Computed values

CH₃CH₂CH₂CH₃ on the mixed cobalt/silicon-terminated CoSi₂ (110) surface; detailed balance with unit sticking on rev-vdW-DF2 (remark: this method missed its lab check on binding energies); log10 k_des(200 °C) in s⁻¹: 11.3; log10 k_des(300 °C) in s⁻¹: 12.0; log10 k_des(400 °C) in s⁻¹: 12.4
quartz (silicon dioxide) [P3₂21, trigonal], boron-hafnium pair (B_Si–Hf_Si), charge 0, spin 1/2, about C1 symmetry, nucleus: Si with 4 O at 1.60 to 1.61 Å, 4.26 Å from the atom with the most spin; HSE; atomic spin population (Voronoi partitioning): 0.001 electrons
clean Co(0001), band of the bend of CH bonded to two C and Co (the 3rd highest in wavenumber of 3 such; 2 modes per cell) at the reacting site after the step aniline → NHPh* + H* (aniline dissociates at a bond to H), slab model with a cell area of 0.8 nm²; r²SCAN+rVV10 (remark: not checked against measurements; the product may have lower forms); out-of-plane IR intensity per cell: 15 km/mol
hafnium orthosilicate [I4₁/amd, tetragonal], lanthanum-hydrogen pair (La_Hf–Hᵢ), charge +1, spin 1/2, about C1 symmetry, nucleus: Si with 4 O at 1.61 to 1.66 Å, 2.83 Å from the atom with the most spin; HSE (remark: the defect's images may have set the spin's place; the isotropic part lacks core polarization); ²⁹Si a_iso: 13.2 MHz; A_dip(²⁹Si) (A∥ = A_iso + 2A_dip): -0.57 MHz
bare (0001)-oriented β-Si₃N₄ surface, reacted H2 (split into H (on N) and H (on Si)), adsorption density 0.67 nm⁻²; r²SCAN on r²SCAN+rVV10 geometries (remark: the surface is metastable, as it has a lower form; other products may be lower); adsorption-induced vacuum level shift ΔE_vac (relative to the surface without adsorbate): -0.13 eV
CH₂NH₂(ads) → CH₂NH(ads) + H(ads) on Al-terminated NiAl(100); harmonic transition-state theory on RPBE//rev-vdW-DF2; decadic logarithm of the forward rate coefficient in s⁻¹ at 200 °C: 4.3; decadic logarithm of the forward rate coefficient in s⁻¹ at 300 °C: 5.9; decadic logarithm of the forward rate coefficient in s⁻¹ at 400 °C: 7.0; log10(k_rev/s⁻¹) at 300 °C, per site at unit coverages: 1.7
surface-hydroxylated α-Al₂O₃(0001) with bridge-bonded OH at an areal density of 15.3 nm⁻², band of the rock of CH3 bonded to Si (the 2nd highest in wavenumber of 3 such; 2 modes per cell) at the reacting site before the step O-SiMe3* + AlMe3 → O-AlMe2* + SiMe4 (earlier: SiMe3(NMe2) binds at O-H and loses NMe2 as HNMe2), slab model with a cell area of 1.4 nm²; r²SCAN+rVV10 (remark: such values missed their lab check in r2SCAN+rVV10); ω_harm (intensity-weighted mean): 761 cm-1
amorphous mixed oxide of indium, gallium and zinc in the atomic proportions 1:2:1, O atom (bonded to 2 In and 1 Ga at 1.79 to 2.25 Å), quenched sample no. 5, free of defects; HSE06 on r²SCAN geometries (remark: such values missed their lab check; a learned potential made the glass); ¹⁷O C_Q: 4.93 MHz
Sn-doped Pbcn HfO₂ (6.25 cat.% Sn), coherent with the (001) plane of the polar phase at -2% biaxial strain, in its own most stable orientation, one SQS supercell (Hf₃₀Sn₂O₆₄); r²SCAN+rVV10 (remark: not checked against measurements); energy above the polar Pca2_1 film: 5.4 meV per formula unit
wurtzite gallium(III) nitride [P6₃mc, hexagonal], calcium-manganese pair (Ca_Ga–Mn_Ga), spin magnetic moments of 3 and 4 μB in charge states 0 and -1, respectively; HSE (remark: from an extrapolated curve; such barriers missed their lab check, and real ones can be far lower); classical barrier for hole capture at charge state -1 (configuration-coordinate diagram): 0.26 eV
amorphous ternary oxide containing indium and gallium in a mole ratio of 1 to 1, Ga atom (bonded to 4 O; 3.61 Å from the defect) at an O vacancy with one H 3.4 Å away (charge -1; as H on metal; the missing O was bonded to 3 In and 1 Ga; the metals nearest to the vacant site are In at 1.5 Å, In at 2.0 Å, Ga at 2.2 Å, In at 3.3 Å and Ga at 3.6 Å); r²SCAN (remark: such values missed their lab check; a learned potential made the glass; metals trap two of the electrons, and in HSE06 such forms are almost never as stable as charge +1; the sign means little, as η is near 1); ⁷¹Ga QCC (C_Q): 14.1 MHz; asymmetry ηQ of the quadrupole coupling tensor: 0.92
bare (001) surface of C54-TiSi₂, C atom (bonded to 3 H and N; C-N 1.43 Å) of intact adsorbed W(NtBu)2(NMe2)2, adsorption density 0.64 nm⁻²; r²SCAN ΔSCF on r²SCAN+rVV10 geometries (remark: its lab check passed, but had no case like this; the thin slab distorts; the surface is metastable, as it has a lower form; partly dissociated, with a bond stretched by over 18%; a bond of the surface opens); C 1s core-level binding energy relative to EF (calibrated against one experimental peak): 285.57 eV
wurtzite aluminum nitride [P6₃mc, hexagonal], beryllium-zinc pair (Be_Al–Zn_Al), lowest-energy structure taken separately for each charge; r²SCAN (remark: the spin is unsure; not checked against measurements); Ω_rel at q = 0: 1.1 Å³; slope of the defect formation energy versus biaxial strain in the (001) plane (tensile positive) for charge state 0: -57 meV/%; strain derivative of the defect formation energy for uniaxial stress along [100] (tensile strain positive), charge state 0, minimum over defect orientations: -21 meV/%; rate of change of the formation energy with uniaxial-stress tensile strain along [100], q = 0, highest value over orientations: -19 meV/%
tetragonal germania, chromium incorporated on the germanium sublattice (Cr_Ge), charge -1, spin 3/2, about D2h symmetry, nucleus: O with 3 Ge at 1.86 to 1.92 Å, 3.46 Å from the atom with the most spin, mean of 4 alike; PBEsol on HSE06 geometries; ¹⁷O isotropic hyperfine coupling constant: -1.79 MHz; ¹⁷O dipolar hyperfine coupling T (A∥ = a_iso + 2T): -0.26 MHz; eQV_zz/h at the ¹⁷O nucleus: 7.74 MHz; atomic spin population (Voronoi partitioning): 0.003 electrons
gas-phase reaction [ZnMe(NMe2)]2 → 2 ZnMe(NMe2); ωB97M-V//PBE0-D3(BJ) (remark: not checked against measurements); Gibbs free energy of reaction at 700 K and 1 bar: -4 kJ mol⁻¹
breaking of the Si-Ge bond in a cluster model of SiGe, Si(OH)₂F-GeH₃, on reaction with HF₂⁻ in the aqueous phase, 3 additional explicit H₂O, etchant at 1 mol L⁻¹, associative reaction path; ωB97M-V/SMD//B3LYP-D4 (remark: this method missed its lab check); electronic energy of the exit-channel complex relative to the separated-reactant asymptote: -181.0 kJ mol⁻¹
molybdenum [Im-3m, cubic], unsupported (111) film with a thickness of 1.18 nm, made, 13 atomic layers thick, top surface covered by an ordered fluorine overlayer at 5.8 atoms nm⁻², T = 300 K, current ∥ [1-21]; r²SCAN (remark: not checked against measurements); ballistic conductance per unit width for a Fermi level shift of -0.2 eV: 7.01 G₀/nm; ballistic conductance per unit width for a Fermi level shift of -0.1 eV: 6.98 G₀/nm; ballistic conductance per unit width for a Fermi level shift of +0.1 eV: 6.78 G₀/nm; ballistic conductance per unit width for a Fermi level shift of +0.2 eV: 5.41 G₀/nm
amorphous ternary oxide containing indium and gallium in a mole ratio of 1 to 5, Ga atom (bonded to 4 O; 3.26 Å from the defect) at an O vacancy holding one H (charge -1; as H on metal; the missing O was bonded to 1 In and 2 Ga; nearest metals In at 1.8 Å, Ga at 2.0 Å, Ga at 2.2 Å, Ga at 3.3 Å and Ga at 3.5 Å); HSE06 on r²SCAN geometries (remark: such values missed their lab check; a learned potential made the glass; metals trap two of the electrons, and in HSE06 such forms are almost never as stable as charge +1); ⁷¹Ga QCC (C_Q): -20.6 MHz
perovskite superlattice with SrTiO₃ and BaZrO₃ layered parallel to the (111) plane, alternating 1 and 1 cation layers, zero stress, P1, pseudocubic a ≤ b ≤ c, monodomain at 0 K, clamped; LDA (remark: the same calculation in r2SCAN+rVV10 missed its lab check; its symmetry isn't settled; omits the quantum motion that keeps real SrTiO3 non-polar); secant permittivity along the layer normal between ±1 MV/cm: 90.1; ΔP(1 MV/cm) normal to the layers, stiffer sense: 7.72 μC/cm2; stored energy density at 1 MV/cm, cross-plane, in the stiffer sense: 3.57 J/cm³; polarization induced by 1 MV/cm normal to the layers, in the softer sense: 8.06 μC/cm2; Wst at 1 MV/cm out of plane, in the softer sense: 3.55 J/cm³
ZB gallium(III) arsenide, calcium interstitial defect (Caᵢ), in the most stable geometry along its diffusion pathway; r²SCAN (remark: this method missed its lab check); elastic dipole P at charge +2, Fermi level at the valence band maximum, with Pij = P δij (positive for expansion of the host): 13.2 eV
ditantalum nitride [P-31m, trigonal], Ga impurity, rich limits from the elemental reference phases or the onset of spontaneous vacancy formation, neglecting secondary compound phases; PBEsol on r²SCAN geometries (remark: not checked against measurements); Q_int (equilibrium, Ta-rich, from the most stable site): 4.63 eV; Q_int (equilibrium, N-rich, from the most stable site): 6.21 eV
gas-phase dissociation InCl2(hfac)⁺ → InCl(hfac) + Cl⁺, hfac: hexafluoroacetylacetonato; ωB97M-V//ωB97X-D3(BJ) (remark: not checked against measurements); dissociation energy D_0: 7.06 eV
dinickel silicide [Pnma, orthorhombic], vacancy-assisted lanthanum migration, Ni-substitutional, in a pair with V_Ni, axes chosen so that c > a > b, rich limits at Δμi = 0 or zero vacancy formation energy, whichever is reached first, without other compounds; optB86b-vdW on r²SCAN geometries (remark: the same calculation in r2SCAN missed its lab check; the whole cell distorts, so it may depend on the cell's size; diffusion in real samples may be far faster); Ni-rich activation energy for diffusion via equilibrium vacancies: 1.87 eV; Si-rich activation energy for diffusion via equilibrium vacancies: 1.07 eV
am-InGaZnO₄, Ga atom (bonded to 5 O; 3.42 Å from the defect) at an O vacancy (charge +2; the missing O was bonded to 3 In; nearest metals In at 2.1 Å, In at 2.2 Å, In at 2.4 Å, Ga at 3.2 Å and In at 3.3 Å); LAK on r²SCAN geometries (remark: such values missed their lab check; a learned potential made the glass); ⁷¹Ga QCC (C_Q): -21.1 MHz
bare (-111) surface of monoclinic ZrO₂, Hf atom (bonded to 4 I, and to 2 O of the surface) of intact adsorbed HfI4, adsorption density 0.75 nm⁻²; r²SCAN+rVV10; minimum bond distance r_min(Hf–I): 2.74 angstrom; longest Hf–I bond: 3.01 angstrom; shortest adsorbate–surface Hf–O distance: 1.97 angstrom; length of the longest bond from hafnium to surface oxygen: 2.10 angstrom; height z (z = 0 at the top heavy atom of the adsorbate-free surface): 1.4 angstrom
monoclinic hafnia, barium-sulfur pair (Ba_Hf–S_O), charge -1, spin 1/2, on the O site with 3 Hf at a mean 2.08 Å, about C1 symmetry, nucleus: Hf with 6 O at 2.00 to 2.22 Å and 1 S at 2.51 Å, 2.51 Å from the atom with the most spin; r²SCAN on HSE06 geometries (remark: this charge is never the stable one; the isotropic part lacks core polarization); isotropic hyperfine coupling constant of ¹⁷⁷Hf: -12.1 MHz; axial part (A∥ − A_iso)/2 of the ¹⁷⁷Hf hyperfine tensor: 0.81 MHz
cadmium selenide [P6₃mc, hexagonal], WZ, [2-1-10] tension, other σij = 0; r²SCAN; ΔV/V0 at 1% tensile strain: 0.3 %; ΔV/V0 at 2.5% tensile strain: 0.6 %; ΔV/V0 at 5% tensile strain: 1.0 %; ΔV/V0 at 7.5% tensile strain: 1.1 %; ΔV/V0 at 10% tensile strain: 1.0 %; ΔV/V0 at 12.5% tensile strain: 0.6 %
CH₃CH₂OH* → CH₂CH₂OH* + H* on Ru(0001) with 1.3 hfac ligands per nm² preadsorbed, 1.59 nm² cell, hfac: hexafluoroacetylacetonate; r²SCAN+rVV10//rev-vdW-DF2 (remark: the same calculation in rev-vdW-DF2 missed its lab check on clean surfaces' barriers); reaction barrier measured from the adsorbed reactant: 0.76 eV; activation barrier for the back reaction starting from separately adsorbed products: 1.01 eV
reaction Ir(CH2CHCHCH2)(Cp)* → Ir(CH2CHCHCH2)* + (Cp)* on Ir(111) precovered with 1.9 (Cp) per nm², periodic surface cell of 1.61 square nanometres; harmonic transition-state theory on r²SCAN+rVV10//rev-vdW-DF2 (remark: the same calculation in rev-vdW-DF2 missed its lab check on clean surfaces' barriers; the layer has a lower arrangement that the search missed; DFT didn't follow the whole path; may be too fast, as any rise to the separated fragments isn't counted); decadic logarithm of the forward rate coefficient in s⁻¹ at 200 °C: 2.4; decadic logarithm of the forward rate coefficient in s⁻¹ at 300 °C: 4.3; decadic logarithm of the forward rate coefficient in s⁻¹ at 400 °C: 5.7
wurtzite ZnO(0001) capacitor with shorted NiAl(110) electrodes, abrupt single-domain model, 8 cation planes across the film, CsCl-type NiAl lattice-matched to the film by strain, polarization pointing toward higher plane numbers; r²SCAN+rVV10 (remark: not checked against measurements); N(EF) in cation plane 7: 0.0064 per eV per cation; N(EF) in cation plane 8: 0.037 per eV per cation
H diffusion along the coincidence interface of Cu(111) with N-terminated wurtzite AlN(000-1), 13:9 coincidence cell, rotation angle 13.9°, AlN strained by -2.2% and -2.2%; RPBE (remark: the same calculation in r2SCAN missed its lab check; an idealized interface; some host atoms leave their sites in the lowest form; the cell's two interfaces act on each other across the thin layer); energy of the segregated solute minus that at its most stable site in bulk Cu: -1.21 eV
Si–Si bond cleavage in the SiGe cluster model SiF₃-Si(SiH₃)₂GeH₃ by F⁻ in aqueous solution, 3 additional explicit H₂O, etchant at 1 mol L⁻¹, associative reaction path; LC-ωPBE-D3(BJ)/SMD//B3LYP-D4 (remark: this method missed its lab check; the vibrations don't confirm a saddle); Gibbs free energy barrier at 25 °C (largest rise from the reactants or any preceding minimum): 62.9 kJ mol⁻¹; decadic logarithm of the Eyring–Polanyi rate per bond in s⁻¹ at 25 °C with etchant at 1 mol dm⁻³: 1.8